* CaSeO₃·6H₂O [R3, rhombohedral]: r2SCAN+rVV10 volume 9 Å³/atom
* Ti3C2S [P63/mmc]: DFT (r2SCAN) permittivity at 633 nm (ε1) 1.1, permittivity at 633 nm (ε2) 15